Computed values

crystal, symmetry, method, electron momentum relaxation time [fs], "μe (best axis, full e–ph matrix elements) [cm²/(V s)]", HSE06 electron DOS effective mass [m_0], n-type Seebeck coefficient magnitude predicted by that model for 10¹⁸ carriers/cm³ [μV/K], electron mobility weighted by the density-of-states effective mass to the power 3/2 [cm²/(V s)], electron mobility μe in the [001] direction [cm²/(V s)]
CaCu2S2, P-3m1, "PBEsol, with HSE06's band energies", 42, 340, 0.23, 260, 34, 340